monoclinic C12H8Cl2N2O5 (#9); r2SCAN+rVV10; energy above hull: 289 meV/atom; cohesive energy: 5.11 eV/atom; density: 1.85 g/cm³
monoclinic Ca1 Cu1 Sc1 Te3 (#11); r2SCAN+rVV10; hole mass (along b): 0.19 m_e; hole mass (at 15° from [101]): 1.1 m_e; hole mass (at 6° from [10−1]): 3.3 m_e
HfZr2Pt2 (P4/mbm); DFT-r2SCAN; resistivity times mean free path along worst axis: 23.0 ×10⁻¹⁶ Ω m²
rhombohedral Sc(HCO2)3 (#167); r2SCAN+rVV10; electron density of states mass: 5.9 m_e; effective density of conduction states at 300 K: 3.6e+20 per cm³; distance to the next conduction band: 0.00 eV; hole mass: 3.0 m_e; hole density of states mass: 8.2 m_e; effective density of valence states at 300 K: 5.9e+20 per cm³
monoclinic Co1 Er3 Si3 (#12); DFT-r2SCAN; field gradient Vzz (Co): -4.84 ×10²¹ V/m²; field gradient's asymmetry (Co): 0.94; quadrupole coupling size (Co): 49.1 MHz; highest NQR line (Co): 9.52 MHz
EuCuIn4 (Cmcm); DFT-r2SCAN; energy of formation: -0.37 eV per atom
cubic Au1 Cu1 In1 Y1 (#216); DFT-r2SCAN (remark: metallic, and in good metals electrons carry most of the heat); bulk over shear modulus: 3.53; longitudinal sound speed: 3.72 km/s; transverse sound speed: 1.69 km/s; mean sound speed: 1.90 km/s; Debye temperature: 210 K; minimum lattice thermal conductivity: 0.54 W/(m K)
tetragonal Cu1 Ir1 Mg2 (#123); DFT-r2SCAN; states at the Fermi level per eV per atom of its element (Ir 5d): 0.38; states at the Fermi level per eV per atom of its element (Cu 3d): 0.086
tetragonal Ni8 Zn1 (#139); DFT-r2SCAN; plasma frequency: 5.63 eV; rms Fermi velocity: 3.47 ×10⁵ m/s; resistivity times mean free path: 7.84 ×10⁻¹⁶ Ω m²; lowest plasma frequency: 5.52 eV; highest plasma frequency: 5.68 eV; resistivity times mean free path along best axis: 7.83 ×10⁻¹⁶ Ω m²
monoclinic Au6 Cu2 Ge1 (#12); DFT-r2SCAN; volume: 16.3 Å³ per atom
orthorhombic H5 Li2 Pd1 (#63); DFT-r2SCAN; colour CIELAB (L*): 70; colour CIELAB (a*): 0.00; colour CIELAB (b*): 0.00; colour CIELAB (C*): 0.00
orthorhombic Li5 Pd6 Sc1 (#65); DFT-r2SCAN; states at the Fermi level: 0.21 per eV per atom
trigonal B1 O5 P1 Yb1 (#154); r2SCAN shifted to the HSE06 gap; refractive index at long wavelengths: 1.70; electronic permittivity: 2.89; refractive index at 589 nm: 1.72; birefringence at long wavelengths: 0.012; birefringence at 589 nm: 0.013; Abbe number: 52
orthorhombic Al10 Ca1 Ru2 (#63); DFT-r2SCAN; reflectance (450 nm): 59 %; reflectance (550 nm): 59 %; reflectance (633 nm): 55 %; reflectance (650 nm): 55 %
trigonal Bi2 Ca2 Se5 (#164); r2SCAN+rVV10; distance to the next valence band: 0.64 eV
cubic Au1 In1 Rh2 (#225); DFT-r2SCAN; states at the Fermi level: 1.02 per eV per atom